According to DFT (r2SCAN), BaPdHfSe3 (Cmcm) has a quadrupole coupling size (Hf) of 687 MHz and a highest NQR line (Hf) of 134 MHz. At the DFT (r2SCAN) level, Ni5CuZn3 (P-62m) shows a volume of 11.4 Å³ per atom.